First-principles data

crystal, case, theory, remark, result
"the aqueous conversion of [MoO2(C3H3O4)2(H2O)] (distorted octahedral, singlet, ligand bound by 3 carboxyl O, protonated at carboxyl O ×2) to [MoO2(C3H3O4)(C3H4O4)(OH)] (octahedral, singlet, ligand bound by 3 carboxyl O, protonated at carboxyl O ×3)", "balanced by liquid water; ligand, in any protonation state: malonate", ωB97M-V/SMD//B3LYP-D4 with no outer waters, not checked against measurements, standard-state Gibbs free energy change (25 °C) -3.2 kJ mol⁻¹
"otherwise H-covered Si(001)-2×1, with its top layer of Ge", "reaction GeH2* → Ge* + H2(g) (elimination from an adsorbed fragment; the group's H leaves with one of its own H atoms) bridging neighbouring atoms of two dimers in one row (Ge and Ge), 2.36 nm² cell", ωB97M-V//r²SCAN+rVV10, not checked against measurements, "overall reaction energy, products separated 0.73 eV; reaction energy, final state = products on the surface before desorption 0.70 eV; product desorption energy 0.03 eV"
polar orthorhombic (Pca21) Hf0.5Zr0.5O2 with C on 6.25% of the cation sites, "zero external stress, random alloy modelled by one Hf15Zr15C2O64 SQS", r²SCAN, -, "mean strain-clamped static permittivity, electronic plus ionic 22.2; εaa(0) at fixed strain, a being the long axis 19.9; static dielectric tensor component ε22 at constant strain 22.6; static dielectric constant along the polar c axis at fixed strain 24.2"
Σ7 (321)[-111] symmetric tilt grain boundary in diamond-cubic C, -, r²SCAN, not checked against measurements, W_sep referenced to bulk-cut surfaces after relaxation 7.74 J m-2; bulk cleavage energy on the grain boundary planes 11.90 J m-2
O interstitial in amorphous In-Ga-O (In:Ga = 1:2), "where at net charge 0 the defect is a peroxide dumbbell, its two O ends bound to Ga at 1.88/2.12 Å and 2.00/2.01 Å respectively", HSE06 (relaxed in HSE06), "a learned potential made the glass; not checked against measurements, and a related check on crystals missed; the RPA puts such levels lower in energy; one site in one model; includes a lasting rearrangement of the glass", (0/2-) CTL below the CBM 1.54 eV
CH3N(CH3)CH2CH2NCH2 on Si-terminated CoSi2(111), -, optB88-vdW//rev-vdW-DF2, the same calculation in rev-vdW-DF2 missed its lab check on binding energies, Gibbs free energy change on adsorption (harmonic) at 200 °C and 10 Pa -0.37 eV; Gibbs free energy change on adsorption (harmonic) at 300 °C and 10 Pa -0.04 eV; Gibbs free energy change on adsorption (harmonic) at 400 °C and 10 Pa 0.29 eV
bare α-Al2O3(0001), "C atom (bonded to 3 H and C) of intact adsorbed acetic acid, coverage 0.73 per nm²", r²SCAN+rVV10, "at best metastable, as a reacted form is lower", shortest C–H bond length 1.09 Å; C-H bond length (max) 1.10 Å; d(C–C) 1.47 Å; height h above the top non-H atom of the adsorbate-free slab 2.6 Å
"bare NiSi(010), in the setting Pnma, whose b is the shortest axis", "S atom (in C2H5S; bonded to C, and to 2 Si of the surface) of reacted EtSH (split into C2H5S (on Si) and H (on Si)), coverage 0.89 per nm²", PBEsol ΔSCF on r²SCAN+rVV10 geometries, "its lab check passed, but had no case like this; the thin slab distorts; the surface is metastable, as it has a lower form; other products may be lower", Fermi-referenced S 2p3/2 XPS binding energy calibrated to a single measured peak 162.82 eV